formula & symmetry & case & method & remark & result \\
\hline
CrMoAs2 (010) surface & Pmc21 & 12.5 Å thick film & DFT (r2SCAN) & - & mean distance to the nearest neighbour 2.436 Å; distance between the film's outermost nuclei 11.21 Å; shortest distance between two atoms 2.393 Å \\
MnPt6Zn5 & Cmmm & - & MACE-MPA-0 (machine-learned potential) & not the ground state & shear modulus (Hill average) 68.77 GPa; Young's modulus (Hill average) 183.2 GPa; Poisson's ratio (Hill average) 0.332; longitudinal speed of sound in a polycrystal 4.320 km/s; transverse speed of sound in a polycrystal 2.165 km/s; elastic Debye temperature 295.5 K \\
ZrS & P4/nmm & W substituting for Zr, 12.5% W & DFT-PBEsol & - & density of states within about 0.4 eV of the Fermi level 0.492 states/eV per atom \\
CaMg4Sn3 & P4/mmm & Cd_Mg, 12.5% Cd-doped & HSE12s & - & density of states within about 0.4 eV of the Fermi level 0.184 states/eV per atom \\
BaAg4Zn & P-6m2 & - & DFT (r2SCAN) & - & lattice constant a 5.924 Å; lattice constant c 4.381 Å; density 7.909 g/cm³; mean distance to the nearest neighbour 2.875 Å; mean distance from Ba to its 18 nearest neighbours 3.596 Å \\
orthorhombic copper germanium selenide & - & Cd_Ge, 1/5 substitution & DFT (r2SCAN) & - & density of states within about 0.4 eV of the Fermi level 0.315 states/eV per atom \\
ZrGe & C2/c & - & DFT (r2SCAN) & - & lattice constant a 3.825 Å; lattice constant b 10.14 Å; lattice constant c 3.867 Å; density 7.253 g/cm³; mean distance to the nearest neighbour 2.684 Å; mean distance from Ge to its 9 nearest neighbours 2.794 Å \\
Nb2RuCo3 (10-10) surface & P63/mmc & 4.1 Å thick film & DFT (r2SCAN) & - & work function 4.04 eV \\
Sr2MgPd4Sb3 & P-4m2 & Va_Sb⁰ (5-fold site), periodic cell with 30 atoms & OFR2 & - & density of states within about 0.4 eV of the Fermi level 0.428 states/eV per atom \\
ScPtAu & I4mm & - & DFT-PBEsol & - & density of states within about 0.4 eV of the Fermi level 0.471 states/eV per atom \\
Rb2PdF3Br & Amm2 & - & DFT-PBEsol & - & volume 22.4 Å³ per atom \\
YAlSi2 (10-11) surface & P-3m1 & 10.1 Å thick film & DFT (r2SCAN) & - & density of states within about 0.2 eV of the Fermi level 0.443 states/eV per atom \\
CdZn3Te4 & Cm & - & HISS+SOC & - & calculated smallest direct gap 1.932 eV \\
Ba2LaRuO6 & P-1 & S_O (site 1 of 3), 1/24 substitution & DFT (r2SCAN) & not the ground state & net spin moment of the cell 12 μB; largest spin moment on one atom 1.792 μB \\
RuCo6 & R-3 & - & PBEsol+DMFT & - & calculated band gap 0.00 eV \\
Ca2PbI6 & P-31m & isolated sheet, 2-layer & rVV10 & - & calculated band gap 3.24 eV \\